## Hg$_2$Se$_4$Sn (#82)
r²SCAN+rVV10 results
average second-order on-site IFC of Hg atoms: 65 N/m
average second-order on-site IFC of Sn atoms: 187 N/m
average second-order on-site IFC of Se atoms: 107 N/m

## LaLuO$_3$ (lanthanum lutetium oxide) (#62)
r²SCAN results
average second-order on-site IFC of La atoms: 181 N/m
average second-order on-site IFC of Lu atoms: 259 N/m
average second-order on-site IFC of O atoms: 145 N/m